Formula	System	Theory	Remark	Result
MoO2Cl2 adsorbed on Cl-terminated Si(100)-(2×1) with one Cl per dimer atom	adsorbed without dissociation, 0.85/nm²	ωB97M-V//r²SCAN+rVV10	not checked against measurements; at best metastable, as a reacted form is lower in r2SCAN+rVV10	adsorbate binding energy Eb (more negative = stronger binding) -0.34 eV
NbCl5 adsorbate on the (101) surface of α-cristobalite SiO2 with a single silanol coverage of 4.9 per nm²	adsorbed without dissociation, 0.61/nm²	r²SCAN+rVV10 in VASP	this method missed its lab check	adsorbate binding energy Eb (more negative = stronger binding) -1.09 eV
H2 adsorbed on the hydroxylated α-Al2O3 (0001) surface (15.3 bridging OH nm⁻²)	adsorbed without dissociation, 0.73/nm²	rev-vdW-DF2//r²SCAN+rVV10	not checked against measurements	adsorbate binding energy Eb (more negative = stronger binding) -0.08 eV
W(NtBu)2(NMe2)2 adsorbed on hydroxylated monoclinic HfO2(-111), with 2.3 terminal OH and 2.3 bridging OH per nm²	adsorbed without dissociation, 0.57/nm²	ωB97M-V//r²SCAN+rVV10	not checked against measurements; at best metastable, as a reacted form is lower in r2SCAN+rVV10	adsorbate binding energy Eb (more negative = stronger binding) -2.34 eV
MoO2I adsorbed on Mo(110) precovered with 8.9 C per nm²	1.12 nm² cell	RPBE//rev-vdW-DF2	the same calculation in rev-vdW-DF2 missed its lab check on clean surfaces; the surface itself rearranges; the layer rearranges into a higher form than its reference, and a lower one may exist; the layer has a lower arrangement that the search missed; may include a further rebuilding of the surface	adsorption energy ΔE_ads (exothermic negative) -4.55 eV
Ru(CO)5(ads) on H-precovered Ru(0001) with an H areal density of 10.1 × 10^14 cm⁻²	slab cell with a surface area of 1.59 nm²	RPBE//rev-vdW-DF2	the same calculation in rev-vdW-DF2 missed its lab check on clean surfaces; a ligand is bound by another atom than usual; an adsorbed state may be short-lived; it may split as it lands; the search may have missed a lower arrangement of the layer	adsorption energy ΔE_ads (exothermic negative) -1.49 eV